{"formula": "orthorhombic indium(II) sulfide", "sg": "No. 58", "case": "In-site Bi (Bi_In), 25% Bi-doped", "xc": "GGA-PBEsol", "unit cell dimension a [Å]": 4.482, "cell parameter along the b axis [Å]": 11.19, "lattice constant c [Å]": 3.925, "average of the 4 shortest interatomic distances from the doping site [Å]": 2.813, "ΔV_atom/V_atom [%]": 4.136}
{"formula": "B2 CoGa", "case": "Ga-site Ca (Ca_Ga), 25% Ca-doped", "xc": "r2SCAN meta-GGA", "unit cell dimension a [Å]": 2.942, "average of the 8 shortest interatomic distances from the doping site [Å]": 2.548, "ΔV_atom/V_atom [%]": 10.72}
{"formula": "Cr3 Ni5", "sg": "No. 65", "xc": "GGA-PBEsol", "remark": "doubtful", "unit cell dimension a [Å]": 6.954, "cell parameter along the b axis [Å]": 7.204, "lattice constant c [Å]": 3.436}
{"formula": "Nb3 Si2", "sg": "No. 127", "case": "Nb-site Ta (Ta_Nb) (6-fold site), substituted fraction x = 1/18", "xc": "r2SCAN meta-GGA", "unit cell dimension a [Å]": 6.726, "lattice constant c [Å]": 3.509, "average of the 6 shortest interatomic distances from the doping site [Å]": 2.655, "ΔV_atom/V_atom [%]": -0.084}
{"formula": "Pt (platinum)", "xc": "r2SCAN meta-GGA", "unit cell dimension a [Å]": 3.940, "volumetric mass density [g/cm³]": 21.18, "mean nearest-neighbour (NN) spacing [Å]": 2.786, "separation of the closest pair of atoms [Å]": 2.786, "experiment": "a = 3.92 Å (cubic), density = 21.45 g/cm³ (native platinum)"}
{"formula": "Au2 Cu1", "sg": "No. 139", "case": "Au-site Cd (Cd_Au), substituted fraction x = 1/18", "xc": "r2SCAN meta-GGA", "remark": "doubtful: the k-mesh, or the interpolation on it, may be too coarse", "unit cell dimension a [Å]": 2.945, "lattice constant c [Å]": 10.79}
{"formula": "ScInTe2", "sg": "R3m", "xc": "r2SCAN meta-GGA", "unit cell dimension a [Å]": 4.196, "lattice constant c [Å]": 24.51}
{"formula": "SrLaIr", "sg": "P21/m", "case": "Au substituting for Ir, 1 in 8", "xc": "r2SCAN meta-GGA", "unit cell dimension a [Å]": 5.636, "cell parameter along the b axis [Å]": 4.667, "lattice constant c [Å]": 7.765, "average of the 7 shortest interatomic distances from the doping site [Å]": 3.170, "ΔV_atom/V_atom [%]": 2.344}
{"formula": "Cd4 S1 Se2 Te1", "sg": "No. 121", "xc": "HSE06 hybrid DFT", "unit cell dimension a [Å]": 6.188, "lattice constant c [Å]": 12.33, "volumetric mass density [g/cm³]": 5.398, "mean nearest-neighbour (NN) spacing [Å]": 2.620, "separation of the closest pair of atoms [Å]": 2.561}
{"formula": "Ge1 Na2 S3", "sg": "No. 14", "case": "Ge-site Ga (Ga_Ge), 25% Ga-doped", "xc": "r2SCAN meta-GGA", "unit cell dimension a [Å]": 6.848, "cell parameter along the b axis [Å]": 15.30, "lattice constant c [Å]": 5.810, "average of the 4 shortest interatomic distances from the doping site [Å]": 2.273, "ΔV_atom/V_atom [%]": -0.188}
{"formula": "Ge3 Zr5", "sg": "No. 193", "case": "Zr-site Ta (Ta_Zr) (15-fold site), substituted fraction x = 1/20", "xc": "r2SCAN meta-GGA", "unit cell dimension a [Å]": 8.067, "lattice constant c [Å]": 5.600, "average of the 15 shortest interatomic distances from the doping site [Å]": 3.223, "ΔV_atom/V_atom [%]": -0.901}
{"formula": "Pt1 Ta2", "sg": "No. 140", "xc": "r2SCAN meta-GGA", "unit cell dimension a [Å]": 6.396, "lattice constant c [Å]": 5.164, "volumetric mass density [g/cm³]": 17.51, "mean nearest-neighbour (NN) spacing [Å]": 2.690, "separation of the closest pair of atoms [Å]": 2.582}
{"formula": "Cs1 La1 S2", "sg": "No. 166", "case": "S-site As (As_S), substituted fraction x = 1/14", "xc": "r2SCAN meta-GGA", "unit cell dimension a [Å]": 4.362, "lattice constant c [Å]": 24.22, "average of the 3 shortest interatomic distances from the doping site [Å]": 3.067, "ΔV_atom/V_atom [%]": 1.163}
{"formula": "Au2 Mg1 Sr1 Zn2", "sg": "No. 164", "xc": "r2SCAN meta-GGA", "unit cell dimension a [Å]": 4.495, "lattice constant c [Å]": 7.224, "volumetric mass density [g/cm³]": 8.364, "mean nearest-neighbour (NN) spacing [Å]": 2.785, "separation of the closest pair of atoms [Å]": 2.596}
{"formula": "Sr2NbO4", "sg": "I4/mmm", "xc": "r2SCAN meta-GGA", "unit cell dimension a [Å]": 4.021, "lattice constant c [Å]": 12.64}
{"formula": "Ta3Nb4N7", "sg": "Amm2", "case": "Hf substituting for Nb (site 4 of 4), 12.5% Hf", "xc": "r2SCAN meta-GGA", "unit cell dimension a [Å]": 2.880, "cell parameter along the b axis [Å]": 2.953, "lattice constant c [Å]": 35.85, "average of the 6 shortest interatomic distances from the doping site [Å]": 2.258, "ΔV_atom/V_atom [%]": 0.612}
{"formula": "C2 Ge5 Si9", "sg": "No. 25", "case": "Ge-site Ga (Ga_Ge) (next to 1 C), substituted fraction x = 1/20", "xc": "r2SCAN meta-GGA", "unit cell dimension a [Å]": 3.697, "cell parameter along the b axis [Å]": 14.95, "lattice constant c [Å]": 5.279, "⟨dNN⟩ at the dopant site [Å]": 2.038, "ΔV_atom/V_atom [%]": -0.094}
{"formula": "C2 Nb4 P1 Sn1", "sg": "No. 187", "xc": "r2SCAN meta-GGA", "unit cell dimension a [Å]": 3.282, "lattice constant c [Å]": 12.69, "volumetric mass density [g/cm³]": 7.648, "mean nearest-neighbour (NN) spacing [Å]": 2.350, "separation of the closest pair of atoms [Å]": 2.188}
{"formula": "Hf1 Pd2 Te6", "sg": "No. 164", "case": "Te-site I (I_Te) (site 2 of 3), substituted fraction x = 1/24", "xc": "r²SCAN+D3(BJ)", "unit cell dimension a [Å]": 4.013, "lattice constant c [Å]": 17.62, "average of the 3 shortest interatomic distances from the doping site [Å]": 2.856, "ΔV_atom/V_atom [%]": 1.278}
{"formula": "Bi2 Ge3 O9", "sg": "No. 176", "case": "Bi-site Si (Si_Bi), substituted fraction x = 1/4", "xc": "r²SCAN+D3(BJ)", "unit cell dimension a [Å]": 7.013, "average of the 3 shortest interatomic distances from the doping site [Å]": 1.659, "ΔV_atom/V_atom [%]": 0.348}
{"formula": "Co6 Cu3 Ni1", "sg": "No. 156", "case": "Cu-site Mn (Mn_Cu) (site 2 of 3), 16.7% Mn-doped", "xc": "GGA-PBEsol", "unit cell dimension a [Å]": 2.461, "lattice constant c [Å]": 20.17, "average of the 12 shortest interatomic distances from the doping site [Å]": 2.421, "ΔV_atom/V_atom [%]": -0.890}
{"formula": "Mg4 S1 Se3", "sg": "No. 31", "case": "S-site Cl (Cl_S), substituted fraction x = 1/4", "xc": "r2SCAN meta-GGA", "unit cell dimension a [Å]": 8.400, "cell parameter along the b axis [Å]": 7.272, "lattice constant c [Å]": 6.783, "average of the 4 shortest interatomic distances from the doping site [Å]": 2.649, "ΔV_atom/V_atom [%]": 2.176}
{"formula": "Cu1 Ga1 Mn1", "sg": "No. 194", "case": "Cu-site Ag (Ag_Cu), substituted fraction x = 1/12", "xc": "GGA-PBEsol", "unit cell dimension a [Å]": 4.113, "lattice constant c [Å]": 5.271, "average of the 11 shortest interatomic distances from the doping site [Å]": 2.670, "ΔV_atom/V_atom [%]": 1.594}
{"formula": "Ga2 Pd1 Pt1 Zr2", "sg": "No. 187", "xc": "r2SCAN meta-GGA", "unit cell dimension a [Å]": 4.465, "lattice constant c [Å]": 5.961, "volumetric mass density [g/cm³]": 10.06, "mean nearest-neighbour (NN) spacing [Å]": 2.708, "separation of the closest pair of atoms [Å]": 2.578}